compound  symmetry  system  theory  remark  result
Ag3 Hf3 Hg1 Mg2 Ti3  Cmm2, orthorhombic  -  MACE-MPA-0 (machine-learned potential)  -  E_form -0.1 eV per atom
Y2Ni3  Cmce  (110) surface, 6.6 Å film  r²SCAN  -  average nearest-neighbor distance 2.469 Å; vertical distance between the film's topmost and bottommost nuclei 5.886 Å; smallest interatomic separation 2.301 Å
Ga1 Pt4 Sc5  P4/mmm, tetragonal  Sc_{Pt} (q = 0) defect (site 2 of 2), 40-atom cell  r²SCAN+SOC  -  mean density of states in a window of roughly ±0.4 eV centred on E_F 0.583 states/eV per atom
Nb2CP MAX phase  -  V_{Nb} (q = 0) defect, 32-atom cell  WC  -  mean density of states in a window of roughly ±0.4 eV centred on E_F 0.285 states/eV per atom
Bi2O2Te  I4/mmm  Ga substituting for Bi, 1 in 10  HSE06  -  mean density of states in a window of roughly ±0.4 eV centred on E_F 0.019 states/eV per atom
B2PSb  R3m  -  vdW-DF-cx  doubtful: it includes the strain energy of another functional's geometry  E_form 0.1 eV per atom
(100) Ge1 La2 Pd2 surface  P4/mbm, tetragonal  11.3 Å film  HSE06  -  calculated band-gap energy 0.0 eV
(110) NiAs-type IrSn surface  P63/mmc, hexagonal  10.4 Å film  r²SCAN  -  work function 4.5 eV